DFT results

| Compound | Space group | Theory | Principal EFG component V_zz at the Rh site [×10²¹ V/m²] | Asymmetry parameter η of the Rh EFG tensor |
|---|---|---|---|---|
| B₄Ir₅Rh | C2/m | r²SCAN | 6.38 | 0.02 |